Calculated properties

According to ωB97X-D3(BJ), the gas-phase OA reaction Ir(hfac)(CO) + CH4 ⟶ IrH(hfac)(CH3)(CO) (hfac: hexafluoroacetylacetonate) has a Hirshfeld charge on the Ir in the product of 0.28 e.
At the ωB97X-D3(BJ) level, the oxidative addition reaction Ir(CH2CHCH2)(CO)2 + SiH4 → IrH(CH2CHCH2)(SiH3)(CO)2 in the gas phase shows a Hirshfeld charge on the Ir in the product of 0.05 e.
According to ωB97X-D3(BJ), the oxidative addition reaction IrCl(CO)3 + CH4 → IrH(CH3)Cl(CO)3 in the gas phase has a Hirshfeld charge on the Ir in the product of 0.12 e.